formula	space group	system	theory	result	expt.
Hf1 La3 O1	No. 221	-	Eliashberg theory (on r²SCAN's linear response, with PBEsol's spin-orbit correction)	Sommerfeld constant from r2SCAN with any spin-orbit coupling correction included 18.50 mJ/(mol K²); r2SCAN superconducting critical temperature from the anisotropic Eliashberg equations with any spin–orbit coupling (SOC) correction applied 2.6 K; electron-phonon interaction constant λ 0.65; superconducting transition temperature from isotropic Eliashberg theory 2.2 K; r2SCAN pairing gap variation over the Fermi surface, with spin-orbit correction if any 57 %; London magnetic penetration depth of the defect-free crystal 65 nm	-
Zr4Rh7Ge6	Im-3m	-	linear response in r²SCAN	electron-phonon interaction constant λ 0.34	-
In6Se7	P21/m	-	r2SCAN meta-GGA	incompressibility 38 GPa	-
4Hb-tantalum disulphide	No. 194	(0001) surface plane	r²SCAN+rVV10	surface energy per unit area 0.22 J/m2	-
magnesium aluminium oxide spinel	No. 227	-	Boltzmann equation in r²SCAN	wave-like tunneling fraction of the lattice thermal conductivity at 300 K from the Boltzmann transport equation with r2SCAN 3.40 %; κ_L anisotropy (max/min) at 300 K from the r²SCAN phonon BTE 1.00; worst-direction phonon thermal conductivity k_ph at 300 K (Boltzmann transport, r2SCAN) 35.72 W/mK; mean relative phonon linewidth at 300 K (r2SCAN) 0.8 %; direction-averaged lattice contribution to the thermal conductivity at 300 K from Boltzmann transport theory at the r2SCAN level 35.72 W/mK	thermal conductivity 14.6 W/(m K) (spinel, 300 K)
Cr1 F6 Mo1	No. 148	(01-12) surface plane	r²SCAN+U	ionization potential (IP) 7.79 eV	-
wolframite-type nickel tungsten oxide	-	-	HSE06, on the structure from r²SCAN, of the electrons alone, at long wavelengths	index of refraction 2.240; birefringence 0.128	-
Cu1 Na2 P1	No. 63	-	r2SCAN meta-GGA	electronic part of the relative permittivity at the r²SCAN level 8.81	-